First-principles data

When Fe on Si's site in 3C-SiC (space group F-43m) (neutral, 1e20 defects/cm³) is calculated with r2SCAN + T-matrix and Boltzmann transport (remark: this method missed its lab check), the mean phonon-defect scattering rate τ⁻¹ at a frequency of 2 THz is 0.10 ns⁻¹, the mean phonon-defect scattering rate τ⁻¹ at a frequency of 3 THz is 0.62 ns⁻¹, the mean phonon-defect scattering rate τ⁻¹ at a frequency of 4 THz is 2.7 ns⁻¹, the mean phonon-defect scattering rate τ⁻¹ at a frequency of 6 THz is 55 ns⁻¹, the mean phonon-defect scattering rate τ⁻¹ at a frequency of 8 THz is 130 ns⁻¹ and the mean phonon-defect scattering rate τ⁻¹ at a frequency of 12 THz is 61 ns⁻¹.